r2SCAN+rVV10 predicts that a free-standing (112) film of 6 cation layers cut from anatase (I41/amd) TiO2 (with 1 H2O taken up on each face per 29 Å² cell) (remark: not checked against measurements) has an avg. cation Bader charge, cation layer no. 1 from surface, avg. of both faces of 2.28 e, an avg. cation Bader charge, cation layer no. 2 from surface, avg. of both faces of 2.36 e and an avg. cation Bader charge, cation layer no. 3 from surface, avg. of both faces of 2.36 e.
r2SCAN+rVV10 gives a free-standing (101) film of 4 cation layers cut from polar orthorhombic (Pca21) HfO2 (polar axis c, bare) (remark: not checked against measurements) an avg. cation Bader charge, cation layer no. 1 from positive polar face of 2.57 e, an avg. cation Bader charge, cation layer no. 2 from positive polar face of 2.64 e, an avg. cation Bader charge, cation layer no. 3 from positive polar face of 2.64 e and an avg. cation Bader charge, cation layer no. 4 from positive polar face of 2.58 e.
r2SCAN+rVV10 gives a free-standing ZrO2 slab (parent phase: antipolar orthorhombic Pbca, orientation: (100), cation layers: 6) (hkl for a 10.1 × 5.3 × 5.1 Å cell, ε_biax = +3%, bare) (remark: not checked against measurements; it may have no barrier to the lower form; only metastable) an avg. cation Bader charge, cation layer no. 1 from surface, avg. of both faces of 2.58 e, an avg. cation Bader charge, cation layer no. 2 from surface, avg. of both faces of 2.66 e and an avg. cation Bader charge, cation layer no. 3 from surface, avg. of both faces of 2.68 e.
r2SCAN+rVV10 predicts that an unsupported (101) nanosheet comprising 8 cationic layers of orthorhombic Pca21-Hf0.5Zr0.5O2 (c-axis polarization, Hf and Zr occupying alternate planes, 1×2 lateral cell, adsorbed OH⁻ on the positive face and H⁺ on the negative face, each at a coverage of 1 per 74 Å²) (remark: not checked against measurements) has an avg. cation Bader charge, cation layer no. 1 from positive polar face of 2.59 e, an avg. cation Bader charge, cation layer no. 2 from positive polar face of 2.65 e, an avg. cation Bader charge, cation layer no. 3 from positive polar face of 2.67 e, an avg. cation Bader charge, cation layer no. 4 from positive polar face of 2.67 e, an avg. cation Bader charge, cation layer no. 5 from positive polar face of 2.67 e and an avg. cation Bader charge, cation layer no. 6 from positive polar face of 2.67 e.
r2SCAN+rVV10 predicts that a (0001)-cut slab of B4 (wurtzite, P63mc) AlN with 3 cationic layers and vacuum on both sides (2×2 slab, F⁻ on the positive side and H⁺ on the negative side, each at a coverage of 3 per 33 Å²) (remark: not checked against measurements) has an avg. cation Bader charge, cation layer no. 1 from positive polar face of 2.44 e, an avg. cation Bader charge, cation layer no. 2 from positive polar face of 2.41 e and an avg. cation Bader charge, cation layer no. 3 from positive polar face of 2.41 e.
r2SCAN+rVV10 predicts that a free-standing α-Al2O3(10-10) slab (corundum, R-3c) with 12 cation layers (orientation given for a 4.8 × 4.8 × 13.0 Å bulk cell, top and bottom each with 2 × (O exchanged for 2 F) per 62 Å²) (remark: not checked against measurements) has an average Bader charge on the cations of cation plane 1, counting from the surface of higher vacuum energy of 2.51 e, an average Bader charge on the cations of cation plane 2, counting from the surface of higher vacuum energy of 2.51 e, an average Bader charge on the cations of cation plane 3, counting from the surface of higher vacuum energy of 2.52 e, an average Bader charge on the cations of cation plane 4, counting from the surface of higher vacuum energy of 2.52 e, an average Bader charge on the cations of cation plane 5, counting from the surface of higher vacuum energy of 2.52 e and an average Bader charge on the cations of cation plane 6, counting from the surface of higher vacuum energy of 2.52 e.
r2SCAN+rVV10 gives a freestanding 6-cation-layer (001) slab cleaved from bulk C2/m β-Ga2O3 (2×1 slab supercell, top and bottom each binding 2 NH3 per 37 Å² cell, (hkl) in the 12.2 × 3.0 × 5.8 Å setting) (remark: not checked against measurements; sensitive to the arrangement of H) an average Bader charge on the cations of cation plane 1, counting from the surface of higher vacuum energy of 1.91 e, an average Bader charge on the cations of cation plane 2, counting from the surface of higher vacuum energy of 1.95 e, an average Bader charge on the cations of cation plane 3, counting from the surface of higher vacuum energy of 1.96 e, an average Bader charge on the cations of cation plane 4, counting from the surface of higher vacuum energy of 1.96 e, an average Bader charge on the cations of cation plane 5, counting from the surface of higher vacuum energy of 1.96 e and an average Bader charge on the cations of cation plane 6, counting from the surface of higher vacuum energy of 1.92 e.